{"formula": "amorphous multicomponent oxide with In, Ga and Zn cations in a mole ratio of 2:3:1", "case": "In atom (bonded to 6 O; 3.93 Å from the defect) at an O vacancy holding one H (charge -1; as H on metal; the missing O was bonded to 2 In, 1 Ga and 1 Zn; nearest metals In at 1.7 Å, Zn at 2.2 Å, Ga at 2.3 Å, In at 3.1 Å and Ga at 3.4 Å)", "xc": "r2SCAN", "remark": "such values missed their lab check, which had only other elements; a learned potential made the glass; it may ionize in a larger cell; metals trap two of the electrons, and in HSE06 such forms are almost never as stable as charge +1", "quadrupole coupling C_Q of ¹¹⁵In [MHz]": 167, "field-gradient asymmetry η": 0.83}
{"formula": "a-InGaZnO₄ (cooling rate 3 K/ps)", "case": "In atom (bonded to 5 O; 3.16 Å from the defect) at an O vacancy (charge +2; the missing O was bonded to 1 In and 1 Ga; nearest metals In at 2.3 Å, Zn at 2.9 Å, Ga at 3.1 Å, In at 3.2 Å and In at 3.3 Å)", "xc": "LAK on r2SCAN geometries", "remark": "such values missed their lab check, which had only other elements; a learned potential made the glass; includes a lasting rearrangement of the glass", "quadrupole coupling C_Q of ¹¹⁵In [MHz]": 231}
{"formula": "amorphous multicomponent oxide with In, Ga and Zn cations in a mole ratio of 3:2:1", "case": "In atom (bonded to 4 O; 3.99 Å from the defect) at interstitial H (charge +1; as a hydroxyl; nearest metals Ga at 2.5 Å, In at 2.7 Å, Zn at 2.8 Å, Ga at 3.1 Å and In at 3.1 Å)", "xc": "HSE06 on r2SCAN geometries", "remark": "such values missed their lab check, which had only other elements; a learned potential made the glass; includes a lasting rearrangement of the glass", "quadrupole coupling C_Q of ¹¹⁵In [MHz]": -148}
{"formula": "amorphous InZnO_x (In/Zn = 2/1)", "case": "In atom (bonded to 6 O; 3.84 Å from the defect) at an O vacancy holding two H (charge 0; as two H on metals; the missing O was bonded to 3 In and 1 Zn; nearest metals In at 2.0 Å, In at 2.1 Å, In at 2.4 Å, Zn at 2.7 Å and In at 3.3 Å)", "xc": "r2SCAN", "remark": "such values missed their lab check, which had only other elements; a learned potential made the glass", "quadrupole coupling C_Q of ¹¹⁵In [MHz]": 320, "field-gradient asymmetry η": 0.80}
{"formula": "amorphous multicomponent oxide with In, Ga and Zn cations in a mole ratio of 2:1:3", "case": "In atom (bonded to 5 O; to 6 O without the defect; 2.35 Å from the defect) at an O vacancy holding one H (charge -1; as H on metal; the missing O was bonded to 2 In and 1 Ga; nearest metals Ga at 2.0 Å, In at 2.4 Å, In at 2.4 Å, Zn at 3.1 Å and Ga at 3.1 Å)", "xc": "HSE06 on r2SCAN geometries", "remark": "such values missed their lab check, which had only other elements; a learned potential made the glass; it may ionize in a larger cell; metals trap two of the electrons, and in HSE06 such forms are almost never as stable as charge +1; includes a lasting rearrangement of the glass", "quadrupole coupling C_Q of ¹¹⁵In [MHz]": -238}
{"formula": "amorphous In-Ga oxide (In:Ga = 1:2)", "case": "In atom (bonded to 6 O and 1 H; to 6 O without the defect; 2.11 Å from the defect) at an O vacancy with one H 2.3 Å away (charge -1; as H on metal; the missing O was bonded to 1 In and 3 Ga; the metals nearest to the vacant site are Ga at 1.6 Å, Ga at 1.7 Å, Ga at 2.3 Å, In at 2.7 Å and Ga at 3.3 Å)", "xc": "HSE06 on r2SCAN geometries", "remark": "such values missed their lab check, which had only other elements; a learned potential made the glass; metals trap two of the electrons, and in HSE06 such forms are almost never as stable as charge +1", "quadrupole coupling C_Q of ¹¹⁵In [MHz]": 140}
{"formula": "amorphous InGaO_x (In/Ga = 1/1)", "case": "In atom (bonded to 6 O; 3.64 Å from the defect) at an O vacancy holding two H (charge +2; as one H on metal and a hydroxyl; the missing O was bonded to 3 In and 1 Ga; nearest metals In at 2.0 Å, In at 2.2 Å, Ga at 2.4 Å, In at 2.8 Å and In at 3.8 Å)", "xc": "r2SCAN", "remark": "such values missed their lab check, which had only other elements; a learned potential made the glass", "quadrupole coupling C_Q of ¹¹⁵In [MHz]": -298, "field-gradient asymmetry η": 0.45}
{"formula": "amorphous multicomponent oxide with In, Ga and Zn cations in a mole ratio of 5:1:6", "case": "In atom (bonded to 6 O; 3.92 Å from the defect) at an O vacancy holding one H (charge +1; as H on metal; the missing O was bonded to 4 Zn; nearest metals Zn at 1.9 Å, Zn at 1.9 Å, Zn at 1.9 Å, Zn at 2.2 Å and Ga at 3.4 Å)", "xc": "r2SCAN", "remark": "such values missed their lab check, which had only other elements; a learned potential made the glass; the sign means little, as η is near 1", "quadrupole coupling C_Q of ¹¹⁵In [MHz]": -139, "field-gradient asymmetry η": 0.97}
{"formula": "amorphous In-Zn oxide (In:Zn = 1:1)", "case": "In atom (bonded to 6 O; 3.85 Å from the defect) at an O vacancy holding one H (charge +1; as H on metal; the missing O was bonded to 1 In and 2 Zn; nearest metals Zn at 1.8 Å, In at 2.1 Å, Zn at 2.4 Å, Zn at 3.4 Å and Zn at 3.5 Å)", "xc": "HSE06 on r2SCAN geometries", "remark": "such values missed their lab check, which had only other elements; a learned potential made the glass; the structure isn't a minimum in HSE06", "quadrupole coupling C_Q of ¹¹⁵In [MHz]": -201}
{"formula": "amorphous In₂O₃", "case": "In atom (bonded to 6 O; 2.92 Å from the defect) at an O vacancy holding two H (charge 0; as two H on metals; the missing O was bonded to 4 In; nearest metals In at 2.0 Å, In at 2.2 Å, In at 2.3 Å, In at 2.4 Å and In at 3.3 Å)", "xc": "r2SCAN", "remark": "such values missed their lab check, which had only other elements; a learned potential made the glass", "quadrupole coupling C_Q of ¹¹⁵In [MHz]": 200, "field-gradient asymmetry η": 0.24}
{"formula": "amorphous multicomponent oxide with In, Ga and Zn cations in a mole ratio of 5:1:3", "case": "In atom (bonded to 6 O at 2.12 to 2.42 Å), no defects, quench #6", "xc": "r2SCAN", "remark": "such values missed their lab check, which had only other elements; a learned potential made the glass", "quadrupole coupling C_Q of ¹¹⁵In [MHz]": -159, "field-gradient asymmetry η": 0.51}
{"formula": "amorphous In-Zn oxide (In:Zn = 5:1)", "case": "In atom (bonded to 6 O; 3.75 Å from the defect) at interstitial H (charge +1; as a hydroxyl; nearest metals Zn at 2.5 Å, Zn at 2.5 Å, In at 2.7 Å, In at 2.7 Å and In at 2.8 Å)", "xc": "LAK on r2SCAN geometries", "remark": "such values missed their lab check, which had only other elements; a learned potential made the glass", "quadrupole coupling C_Q of ¹¹⁵In [MHz]": 162}